Formula; Symmetry; Method; Average volume per atom [A^3/atom]
rhombohedral hafnium tantalum nitride (HfTaN2); R-3m, #166; DFT (r2SCAN); 11.1
monoclinic intermetallic NiCuZn; P2/m, #10; DFT (r2SCAN); 11.6